Calculated properties

| crystal | space group | theory | remark | ΔH_mix relative to Na2MgPb (P63/mmc) and Na2InPb (P63/mmc) [meV/atom] |
|---|---|---|---|---|
| Pb4In3MgNa8 | P-6m2, No. 187 | PET-OMAD-S (machine-learned potential) | doubtful: the cell and its end members may not have kept one structure | 0.782 |